[HISS] Hf on Si's site near the interface of pseudomorphic Si0.75Ge0.25 on Si(001), Si side of interface 1, 2.0 Å in, site bound to 4 Si (remark: one site in one model; shallow levels aren't counted): charge state stable throughout the band gap of Si0.75Ge0.25 = 0.00 e
[r2SCAN meta-GGA] B on Si's site with added H near the interface of HfO2/SiO2 on Si0.75Ge0.25(001) strained to Si, 7.3 Å into the Si0.75Ge0.25 from interface 1, the upper (001) face of Si0.75Ge0.25 against SiO2 (remark: one site in one model; shallow levels aren't counted): charge state stable throughout the band gap of Si0.75Ge0.25 = 0.00 e
[HSE06 hybrid DFT] B on Si's site with added H near the interface of SiO2 on Si0.75Ge0.25(001) strained to Si, 3.5 Å deep in Si0.75Ge0.25, measured from interface 1 (remark: one site in one model; shallow levels aren't counted): charge state stable throughout the band gap of Si0.75Ge0.25 = 0.00 e